Hg3S2Te (P3m1) by SevenNet-0 (machine-learned potential) => min. optical phonon freq. at Γ (imag. as negative) 17.83 1/cm
In2GaP3 (Imm2), +1.6% uniaxial strain along [010] by PET-OMAD-S (machine-learned potential) => min. optical phonon freq. at Γ (imag. as negative) 65.76 1/cm